Simulation summary

When the etch step *AlCl + HCl(g) → *AlCl-Cl + H (on 1 O) (HCl splitting its H-Cl bond) on chlorinated α-Al2O3(0001) surface with 5.1 terminal Cl/nm² and 5.1 bridging OH/nm² (cell area 1.37 nm²) is calculated with r²SCAN+rVV10, the Al-Cl distance at the transition state (a bond that the reaction forms) is 2.77 Å, the scissile Cl–H bond length in the transition structure is 1.48 angstrom and the lower limit of the transition-state imaginary vibrational frequency is 586 1/cm.